Simulation summary

Q: What does EAM (force field) give for CoCu (C2) (remark: without LO-TO splitting)?
A: The highest-frequency Γ mode without LO–TO splitting is 303 cm-1.

Task: estimate the PET-MAD-S 1.6 (machine-learned potential) result for RbNaCu₄Cl₄I₂ (Pm) (remark: without LO-TO splitting).
Answer: highest-frequency Γ mode without LO–TO splitting 243 cm-1

Task: estimate the r²SCAN result for Ag2FeCuBi2O8 (P-4) (remark: without LO-TO splitting).
Answer: highest-frequency Γ mode without LO–TO splitting 587 cm-1

Task: estimate the PET-OMat-S (machine-learned potential) result for MnFe2Zn3 (Cmmm) (remark: without LO-TO splitting).
Answer: highest-frequency Γ mode without LO–TO splitting 256 cm-1